Computed values

amorphous phase of Ta₂O₅, reaction Ta-O + HBr → Ta-Br + H-O of one molecule with one Ta-O bond, at one 1.9 Å bond picked as typical, with the attacked Ta bonded to 6 O, and the leaving O to 3 Ta at angles of 125° and 140° to the bond by PBE0-D3(BJ) on r²SCAN+rVV10 geometries (remark: the same calculation in r2SCAN+rVV10 missed its lab check on reaction energies; a learned potential made the glass; other bonds change too; the search is unsure in glasses with a metal; the molecule splits at another bond first; the attacked bond doesn't fully break) → reaction energy (from the free gas and the empty glass, negative if favourable) 2.31 eV
(0001) surface of α-Al₂O₃, hydroxylated with 15.3 bridging OH per nm², reaction O-H* + Mg(EtCp)2 → O-Mg(EtCp)* + EtCpH (first ligand exchange), 1.37 nm² cell by RPBE//r²SCAN+rVV10 (remark: not checked against measurements; a ligand has slipped in that state) → adsorption energy before reaction (negative if bound) 0.60 eV
substitutional C on an O site with added H near the amorphous Al₂O₃/amorphous In₃GaZn₂O₈ interface, 0.3 Å into the amorphous Al2O3 from interface 1 by HSE06 (remark: one site in one model; includes a wider rearrangement of the stack; an unsure charge correction; the passivant doesn't stay bonded at the defect; not checked against measurements) → binding energy (positive if bound) relative to a free H atom (Fermi level at the VBM of amorphous In3GaZn2O8) 5.47 eV, binding energy (positive if bound) relative to a free H atom (Fermi level at mid-gap of amorphous In3GaZn2O8) 4.34 eV, binding energy (positive if bound) relative to a free H atom (Fermi level at the CBM of amorphous In3GaZn2O8) 3.26 eV
missing O atom at the (010) 180° domain wall of ferroelectric orthorhombic HfO₂ (space group Pca2₁), with the tetragonal pattern kept and the polar layers in register, charge +1, defect at (0.25, 0.25, 0.25) of the non-polar parent's cell, 4-fold O site, one defect per 53 Å² of wall, wall moving with oxygen staying in its cation tetrahedron by PBEsol on r²SCAN+rVV10 geometries (remark: not checked against measurements) → barrier for the same area of wall without the defect 0.234 eV
polar orthorhombic (Pca21) Hf₀.₅Zr₀.₅O₂ with Ba on 3.12% of the cation sites and compensating vacancies on 1.56% of the O sites, (001) film at 0% biaxial strain, one quasi-random Zr16Hf15BaO63 cell, uniform polarization reversal through the tetragonal structure by r2SCAN (remark: the same calculation in r2SCAN+rVV10 missed its lab check; the tetragonal structure is no minimum here, so the path may pass by others; real films switch at far lower fields) → intrinsic coercive field from the path's steepest slope (forward) 12.0 MV/cm, intrinsic coercive field from the path's steepest slope (backward) 5.6 MV/cm
rutile GeO₂, F_O-N_O complex, charge +1, spin 1/2, about C2v symmetry, nucleus: Ge with 5 O at 1.86 to 1.88 Å and 1 N at 1.97 Å, 1.97 Å from the atom with the most spin by HSE06 (remark: the isotropic part lacks core polarization) → isotropic ⁷³Ge hyperfine coupling a 12.5 MHz, axial ⁷³Ge hyperfine coupling b (A∥ = a + 2b) 0.41 MHz
Ga1 In1 O4 Zn1 in R3m, point defect Li_Zn, ordered model, charge -1, no free-carrier scattering, 1e20 defects/cm³, 300 K, relaxation-time approximation by r²SCAN + T-matrix and Boltzmann transport (remark: this method missed its lab check on dopants that give free carriers; the defect's scattering is probably a little low; the real, disordered material conducts heat much less well) → phonon mean free path (below which 50% of the heat is carried) 200 nm
an O vacancy near the interface of amorphous HfO2 on amorphous Al2O3, 1.9 Å into the amorphous HfO2 from interface 1, at a site bonded to 3 Hf by HSE06 (remark: one site in one model; a metastable level; this method missed its lab check) → transition level above valence band of amorphous HfO2 (+1/0) 3.94 eV, transition level below conduction band of amorphous HfO2 (+1/0) 1.61 eV, transition level above valence band of amorphous Al2O3 (+1/0) 4.10 eV, transition level below conduction band of amorphous Al2O3 (+1/0) 1.33 eV, transition level above valence band of amorphous HfO2 (0/-1) 4.45 eV, transition level below conduction band of amorphous HfO2 (0/-1) 1.10 eV
Nb2N in P-31m, C migration by the interstitial mechanism, at rest C takes a site of N and pushes that atom out, in the fastest direction, within the (001) plane by r²SCAN+rVV10 + harmonic transition-state theory on rescaled r²SCAN geometries and vibrations (remark: not checked against measurements; the lowest interstitial has a host atom off its site, which may take a high barrier to reach; in the undisturbed crystal it would dissolve less, bind to vacancies more strongly and perhaps move faster; reaching this path from the most stable site may cost more) → log10 of the diffusivity in m²/s (100 °C) -48.7, log10 of the diffusivity in m²/s (400 °C) -30.0, log10 of the diffusivity in m²/s (800 °C) -21.4, activation energy of diffusion (Arrhenius slope at 400 °C) 3.10 eV, log10 of the diffusion prefactor D0 in m²/s (400 °C) -6.8
amorphous oxide with a metal composition of In:Ga:Zn = 3:2:1, O atom (bonded to 2 In and 1 Ga; 2.77 Å from the defect) (the higher in coupling of 2 such) at an O vacancy (charge +2; the missing O was bonded to 2 In and 1 Ga; nearest metals Ga at 2.1 Å, In at 2.4 Å, In at 2.4 Å, In at 3.5 Å and Ga at 3.7 Å) by r2SCAN (remark: such values missed their lab check; a learned potential made the glass) → quadrupole coupling C_Q of ¹⁷O 5.32 MHz, field-gradient asymmetry η 0.71
amorphous oxide with a metal composition of In:Ga:Zn = 3:1:1, Zn atom (bonded to 4 O; to 5 O without the defect; 2.47 Å from the defect) at an O vacancy holding one H (charge -1; as H on metal; the missing O was bonded to 2 In and 2 Zn; nearest metals Zn at 1.7 Å, Zn at 1.9 Å, In at 2.4 Å, Zn at 2.5 Å and Ga at 3.2 Å) by HSE06 on r²SCAN geometries (remark: such values missed their lab check; a learned potential made the glass; it may ionize in a larger cell; metals trap two of the electrons, and in HSE06 such forms are almost never as stable as charge +1; includes a lasting rearrangement of the glass) → quadrupole coupling C_Q of ⁶⁷Zn 9.1 MHz
Al3 Ni2(01-12) in P-3m1, D513 structure, 15.9 Å slab, relaxed in the 1×1 cell, cut between atomic planes 1.83 Å apart, with Ni and Al outermost on both sides, for the Ni atom 0.20 Å below the outermost atom by r2SCAN (remark: the indices depend on the axes' setting, which may be turned 180° about c from the usual one) → outward displacement from the bulk site -0.11 Å, lateral displacement from the bulk site 0.08 Å, Bader charge -2.37 e, shortest Ni-Al distance 2.4 Å